When TaTiW2 (P42/mmc) is calculated with EAM (force field), the bulk modulus is 218 GPa.